Simulation summary

Crystal; Symmetry; Method; Remark; Result
cubic Cs2AgFeCl6; -; r2SCAN+rVV10; -; formation enthalpy -1.6 eV per atom
NaTa(BO3)2; R-3, #148; HSE06; -; net magnetic moment μ 0.0 μ_B/atom
UOs; I213, #199; r²SCAN; -; "mass per unit volume 19.99 g/cm³; E_coh 6.91 eV per atom; electronic DOS g(EF) 1.21 per eV per atom"
Pr2Tc3O9; P-3c1, #165; r²SCAN; -; signed distance to the hull of all other phases (positive above) 33 meV atom⁻¹
NaMnRuBr6; P312, #149; r2SCAN+U+rVV10; -; "max. atomic moment 4.53 μB; spontaneous magnetization 0.00 T; magnetic energy difference ΔE = E_other − EFM (lowest-energy other order) -2 meV per magnetic atom"
Zr3Ti2Si3; P63/mcm, #193; PBE; -; formation enthalpy -0.9 eV per atom
HoMn3N3; Cm; r²SCAN; 4f moments left out; "max. atomic moment 3.61 μB; spontaneous magnetization 0.00 T; unsigned degree of spin polarisation at EF 0.0 %"
SrCu2In3; P6/mmm, #191; r²SCAN; -; volume per atom 22 Å3/atom